Crystal & Space group & Case & Functional & Remark & Result \\
\hline
Si(CH$_{3}$)$_{3}$-NHSiH$_{3}$ + OH⁻ + N(CH$_{3}$)$_{4}$⁺ reaction (aqueous, Si-N cleavage, SiCN cluster model) & - & associative mechanism, 3 additional explicit waters, preformed etchant complex at 1 mol/L & r²SCAN-D4/SMD//B3LYP-D4 & this method missed its lab check; ωB97M-V's Si-N barriers are far below those from measured etch rates & Gibbs energy of activation at 25 °C taken as the largest increase from the reactants or any preceding minimum 85.2 kJ mol⁻¹; log10 k (Eyring, per bond, k in s⁻¹, 25 °C, 1 M preassociated etchant) -2.1 \\
reaction Ru(CO)4* → Ru(CO)3* + CO* on Ru/Si-terminated CsCl-type RuSi(110) precovered with 4.1 CO per nm² & - & 0.97 nm² surface supercell & RPBE//rev-vdW-DF2 & the barrier may be too high, as the path starts above the reactants' lowest state; the saddle has no imaginary mode on a rigid slab & transition-state energy relative to the gas-phase reactant -0.89 eV \\
a-InGaZnO (In:Ga:Zn = 1:3:2) & - & O atom (bonded to 1 In and 2 Zn; 3.95 Å from the defect) at an O vacancy (charge 0; the missing O was bonded to 2 In, 1 Ga and 1 Zn; nearest metals In at 1.8 Å, Zn at 1.9 Å, In at 2.3 Å, Zn at 3.2 Å and Ga at 3.2 Å) & r2SCAN & such values missed their lab check; a learned potential made the glass; includes a lasting rearrangement of the glass & ¹⁷O quadrupolar coupling constant C_Q 5.65 MHz; quadrupolar asymmetry 0.53 \\
reaction Si$_{2}$Cl$_{6}$* → 2 SiCl$_{3}$* on Si-terminated NiSi$_{2}$(111) precovered with 15.6 Ni per nm² & - & 1.15 nm² surface supercell & r²SCAN+rVV10//rev-vdW-DF2 & the same calculation in rev-vdW-DF2 missed its lab check on clean surfaces' barriers; only an estimate, as no saddle converged; further bonds break past the saddle & activation barrier relative to the adsorbed reactant 0.24 eV; E$_{a}$,rev (from separately adsorbed products) 2.80 eV; transition-state energy relative to the gas-phase reactant -1.06 eV \\
P≡Si3 in place of •Si≡Si3 near the (001) Si/Al$_{2}$O$_{3}$ interface & - & interface 2 (lower Si(001) face in contact with Al$_{2}$O$_{3}$), 0.6 Å into the Si & r2SCAN & one site in one model; not checked against measurements & passivation reaction energy (negative if exothermic) exchanging atoms with black P and Si (Fermi level at mid-gap of Si) -1.44 eV \\
SrO-terminated tetragonal SrTiO$_{3}$ (001), bare before modification, with 5.0 O/nm² substituted by 2 F each & - & surface unit cell of 1.21 nm² & r²SCAN+rVV10 & a rebuilt layer, which a real surface needn't reach & mean Bader charge before modification of surface Ti bonded to 1 F of the added atoms 2.32 e; Q$_{Bader}$ (mean, after modification) of surface Ti bonded to 1 added F 2.32 e; ⟨d(Ti–O)⟩ of the intact back bonds before modification for surface Ti bonded to 1 of the added F atoms 1.957 Å; average length of the unbroken Ti–O back bonds after surface modification, for surface Ti atoms with 1 added F attached 1.929 Å \\
bare RuAl(110) & - & ordered monolayer of the sulfonic acid C12H26O3S (R-SO3H → RSO3* + ½ H2, R = dodecyl), 3.99 molecules per nm², 1 per cell & r²SCAN+rVV10 on rev-vdW-DF2 geometries & this kind of calculation missed its lab check; r2SCAN+rVV10's magnetism here may be an artefact; such changes were mostly too negative & work function difference (coated minus uncoated) -2.52 eV \\
AlN(10$\bar{1}$0) surface with one OH on every surface Al atom and one H on every surface N atom & - & etch step *NH + HI(g) → I (held as an anion, near the surface but with no covalent bond to it) + *NH-H (HI splitting its H-I bond), 0.93 nm² supercell & HSE06-D3(BJ)//r²SCAN+rVV10 & the surface is metastable, as it has a lower form & computed band gap of the thin slab before the reaction step, including surface states 5.85 eV; highest occupied level of the slab relative to the vacuum level before reaction -7.55 eV; vacuum-aligned LUMO level of the starting slab -1.69 eV \\
4H-SiC & - & Ge$_{\mathrm{Si}}$–B$_{\mathrm{Si}}$ complex, 4H polytype, charge 0, spin 1/2, on the hexagonal site of Si and the hexagonal site of Si, about C1 symmetry, nucleus: Si with 4 C at 1.86 to 1.90 Å, 1.86 Å from the atom with the most spin & PBEsol on HSE06 geometries & - & ∫(ρ↑ − ρ↓) dV over the atom's Voronoi cell 0.010 electrons \\
hydroxylated m-HfO$_{2}$($\bar{1}$11) with terminal and bridging OH coverages of 2.3 and 2.3 nm⁻² & - & surface Hf atom (bonded to 6 O, and to F of the adsorbate; 1.8 Å below the adsorbate-free surface's top heavy atom) beside intact adsorbed CH3F, adsorbed at an areal density of 0.76/nm² & r²SCAN ΔSCF on r²SCAN+rVV10 geometries & its lab check passed, but had no case like this; less sure for a transition metal in a compound & Hf 4f7/2 relative binding energy (substrate line set to zero) 0.26 eV; initial-state Hf 4f7/2 chemical shift referenced to the substrate signal 0.17 eV; screening component of the substrate-referenced hafnium 4f7/2 binding-energy shift 0.09 eV \\
a shorted capacitor of polar (Pca21) Hf0.5Zr0.5O2 (001) between Mo(110) electrodes & - & 8 cation planes thick, ordered alloy, bcc Mo strained to fit the film, abrupt single-domain model, polarization counted from cubic fluorite, polarized from bottom to top, with one added H atom in the bottom electrode, one per 79 Å², neutral cell, planes counted from the interface that the polarization points away from & r²SCAN+rVV10 & not checked against measurements & layer-resolved defect-induced band shift vs. E$_{F}$ (cation layer 7) 0.01 eV; layer-resolved defect-induced band shift vs. E$_{F}$ (cation layer 8) 0.00 eV \\
InGaZnO$_{4}$ & P2/m & F$_{\mathrm{i}}$–Al$_{\mathrm{Ga}}$ complex, cation-ordered cell, M = 2 μB at charge +1, M = 1 μB at charge 0 & HSE06 & the same atoms are lower as another defect; the carrier changes its orbital on the way; from an extrapolated curve; such barriers missed their lab check, and real ones can be far lower & Marcus barrier for electron capture in charge state +1 0.33 eV; classical barrier to hole trapping by the defect in charge state 0, from configuration-coordinate curves 0.13 eV; non-radiative hole-capture barrier by Marcus theory, starting from charge state 0 0.14 eV \\
MoN & Pnma & Os migration by the vacancy mechanism, on Mo's site, paired with a vacancy of Mo, axes b < c < a, rich limits set by the pure elements or spontaneous vacancies, ignoring other compounds & RPBE on r²SCAN geometries & the same calculation in r2SCAN missed its lab check; the perfect host can distort, which makes this less sure; diffusion in real samples may be far faster & activation energy for diffusion including vacancy formation in the molybdenum-rich limit 3.05 eV; activation energy for diffusion including vacancy formation in the nitrogen-rich limit 2.62 eV \\
Co at the coherently matched interface of an h-BN bilayer with Cu(111) & - & A = 0.66 nm² per solute, coincidence lattice of 1:1 surface meshes, azimuthal rotation 0°, BN strained by 0.7% and 0.7% & r²SCAN+rVV10 & not checked against measurements; an idealized interface, with no sites tried inside the BN; includes a transfer of charge that parted faces wouldn't have & solute free-surface segregation energy, BN fracture surface vs bulk Cu substitutional site (negative if favourable) 3.61 eV \\
a-Ga-Zn-O (cation ratio Ga:Zn = 5:1) & - & O atom (of a hydroxyl; neighbours Ga at 2.03 Å (which has 4 O), Ga at 2.10 Å (5 O), Zn at 2.36 Å (5 O); H at 0.981 Å; 0.98 Å from the defect) at interstitial H (charge +1; as a hydroxyl; nearest metals Ga at 2.4 Å, Ga at 2.4 Å, Ga at 2.5 Å, Ga at 2.9 Å and Zn at 3.1 Å), convolved with a 1 eV broadening function, energies calibrated on the observed peak of ZnO & r²SCAN with half a core hole & such values missed their lab check; a learned potential made the glass & O K-edge absorption onset at a cross section of 0.25 Mb 533.69 eV; centre of gravity of the oxygen K-edge X-ray absorption spectrum over 528–548 eV 540.00 eV; 1st peak energy in O K-XANES (of 2 peaks) 536.1 eV; hν at the 2nd of 2 O K-edge absorption maxima 539.8 eV \\
wurtzite GaN & P63mc & Al on Ga's site next to Mn on Ga's site, charge +1, spin 3/2, about C1 symmetry, nucleus: Mn with 4 N at 1.87 to 1.93 Å, part of the defect and with the most spin & r²SCAN on HSE06 geometries & transition-metal guests' couplings missed their lab check; the orbital term is left out, and may be large & isotropic ⁵⁵Mn HFC a$_{iso}$ -67.5 MHz; A$_{aniso}$(⁵⁵Mn) (A∥ = A$_{iso}$ + 2A_aniso) -25.5 MHz \\
monoclinic ZrO$_{2}$ & P2$_{1}$/c & point defect Cu$_{\mathrm{Zr}}$, charge -1, atom: O with 3 Zr at 2.04 to 2.18 Å, 3.1 Å from the defect & PBEsol ΔSCF on r²SCAN geometries & such values missed their lab check; the ground state's spin is unsure & O 1s XPS chemical shift vs. the equivalent site in the defect-free crystal -0.89 eV; ΔE$_{B}$(O 1s) relative to the perfect-crystal O site average -0.67 eV \\
H in place of one Ru atom 0.3 Å below the Ru(10-11) surface & - & H sits at the side of the vacancy, whose formation is included & rev-vdW-DF2 & this method missed its lab check on pure metals; metastable, as the impurity lies lower away from the site & substitution energy E$_{sub}$, H on Ru site, μ_H = ½ μ(H$_{2}$, gas), μ_Ru = μ(bulk Ru) 0.84 eV; segregation energy ΔE$_{seg}$ referenced to a like site 4.4 Å beneath the surface (negative values favour this site) -1.76 eV \\
P42/mnm phase of SnO$_{2}$ containing 1.7×10²¹ selenium atoms per cm³ in place of 3.12% of its oxygen atoms & - & dopants neutral and periodically arranged, cell fixed at undoped r2SCAN, Wyckoff site symmetry m, no SOC & HSE06 on r²SCAN geometries & not checked against measurements & computed host bandgap before doping 2.827 eV \\
polar orthorhombic (Pca21) HfO2 with Y on 6.25% of the cation sites and compensating vacancies on 1.56% of the O sites & - & (001) film at +1% biaxial strain, one quasi-random Hf30Y2O63 cell, uniform polarization reversal through the tetragonal structure & LDA & not checked against measurements; the tetragonal structure is no minimum here, so the path may pass by others & ΔE$_{sw}$ (switching barrier) 66.2 meV per formula unit; energy of the polarization-reversed state with respect to the starting state, for a fixed dopant arrangement 15.4 meV per formula unit; P$_{s}$ along c (ΔP/2) 49.2 μC/cm² \\
otherwise hydrogen-terminated diamond(110) & - & reaction NH3(g) → NH2* + H* (dissociative adsorption) at two bonded surface atoms (bare C and bare C), surface cell area 1.07 nm² & RPBE//r²SCAN+rVV10 & r2SCAN+rVV10 missed its lab check on barriers & activation energy from the adsorbed state 1.54 eV; ΔE‡ measured from the infinitely separated reactants 1.55 eV; E$_{a}$,rev 2.72 eV \\
WO$_{3}$ & P2$_{1}$/c & point defect Pt$_{\mathrm{i}}$ & r²SCAN with HSE06 band edges & a lower state may be missing; spin-orbit coupling matters here, and is left out; less sure for a partly filled d or f shell; the host's gap is unsure & (4+/2+) level relative to the valence band maximum 2.07 eV; (4+/2+) level's depth below the conduction band minimum 1.03 eV \\
one Zr atom in Mo(111) (substitutional site, top surface layer) & - & - & BEEF-vdW on rescaled rev-vdW-DF2 geometries & the same calculation in rev-vdW-DF2 missed its lab check on pure metals & E$_{f}$(Zr_Mo) with respect to solid Zr and Mo -0.95 eV; segregation energy ΔE$_{seg}$ referenced to a like site 5.2 Å beneath the surface (negative values favour this site) -1.03 eV \\
Si & Fd$\bar{3}$m & Mg_Si at a 60-degree perfect dislocation, Burgers vector 1/2⟨110⟩, line along ⟨110⟩, glide plane (111), core structure: glide set, with a 5/7 ring and its core atoms paired along the line, one defect per 15.4 Å of line & r2SCAN & not checked against measurements & ε(+1/0) − E$_{VBM}$ in the bulk 0.08 eV; ε(0/-1) − E$_{VBM}$ in the bulk 0.28 eV; ε(-1/-2) − E$_{VBM}$ in the bulk 0.60 eV \\
CuAu-type InGaAs$_{2}$ & - & H$_{\mathrm{i}}$–V$_{\mathrm{Ga}}$ complex, In and Ga in alternate (001) planes (the real alloy is mostly random), charge -2, Cs symmetry, local vibrational mode: the 2nd highest of 3, a bend or wag of H across its bond to As & PBEsol at r²SCAN's lattice & - & vibrational wavenumber in the harmonic approximation using a cell with 64 sites and a single k point 523 cm⁻¹ \\
HfZrO4 & Pc & interstitial N, net spin 0 μB at charge +5 and 1 μB at charge +4, in a metastable form at charge +4 & HISS & one charge is never the lowest (negative U); an unsure charge correction; a lower structure may be missing; the host also self-traps holes; such values missed their lab check & vertical optical transition energy for hole ionization at q = +5 5.88 eV \\
IrAl & Pm$\bar{3}$m & point defect Y$_{\mathrm{Al}}$ & PBEsol on r²SCAN geometries & not checked against measurements & defect formation energy of dissolved Y, chemical potentials fixed by bulk Y and bulk Al 1.53 eV \\
rutile TiO$_{2}$ & P4$_{2}$/mnm & point defect Ru$_{\mathrm{Ti}}$, net magnetization 3 μB (q = +1), 2 μB (q = 0), metastable geometry for q = +1 & HISS & depends on the cell's size; the host also self-traps holes; such values missed their lab check & luminescence band width at 0 K for capture of a hole by the defect with charge 0 0.58 eV \\
SiH$_{3}$CH$_{3}$* on Mo$_{3}$Si(110) (Si-terminated) with 8.9 Cl per nm² pre-adsorbed & - & 1.35 nm² surface supercell & rev-vdW-DF2 & this method missed its lab check on clean surfaces & energy of adsorption (negative = exothermic) -0.21 eV \\
bare (010)-oriented β-Ga$_{2}$O$_{3}$ surface & - & O atom (bonded to C, and to Ga of the surface; accepting an H bond from O) of intact adsorbed hexafluoroacetylacetone (enol), adsorbed at an areal density of 0.73/nm² & PBEsol ΔSCF on r²SCAN+rVV10 geometries & not checked against measurements; the surface is metastable, as it has a lower form; at best metastable, as a reacted form is lower; a bond of the surface opens & shift in O 1s binding energy from O bonded to C in gaseous Hhfac -0.54 eV \\
C54 TiSi$_{2}$(001)/TiN(111) (N-terminated) coincidence interface with Cl at a substitutional Si site & - & one solute atom per 1.38 nm², matched at 7:19 surface cells, rotated by 4.2°, TiN strained by -3.1% and -3.6%, with a the shortest axis and c the longest & r2SCAN & not checked against measurements; an idealized interface, with no sites tried inside the TiN; may depend strongly on the coverage; the host has moments that may be an artifact; the conductor would break within itself first; the fracture surfaces are metastable & substitutional-solute segregation energy to the TiSi$_{2}$ fracture surface from bulk TiSi$_{2}$ (negative for favorable segregation) -4.39 eV \\
α-AlF$_{3}$ & - & point defect Pb$_{\mathrm{Al}}$ & DD-RSH-CAM & - & nearest-neighbour distance d$_{NN}$ of Pb (neighbour: F), charge +1 1.98 Å; displacement of Pb from the lattice site in charge state +1 0.01 Å; nearest-neighbour distance d$_{NN}$ of Pb (neighbour: F), charge 0 2.11 Å; displacement of Pb from the lattice site in charge state 0 0.01 Å; nearest-neighbour distance d$_{NN}$ of Pb (neighbour: F), charge -1 2.26 Å; displacement of Pb from the lattice site in charge state -1 0.32 Å \\